| formula | functional | Al-I bond length in the transition state (breaking bond) [Å] | TS imaginary mode frequency with a frozen slab (absolute value) [cm^-1] | q_Bader(ads) at the TS [e] | ZPE correction to the forward barrier [eV] |
|---|---|---|---|---|---|
| the reaction Al(CH3CH(CH2)CH3)I2* → Al(CH3CH(CH2)CH3)I* + I* on Al/Cu-terminated θ-CuAl2(101) | rev-vdW-DF2 | 3.18 | 33 | -0.22 | 0.00 |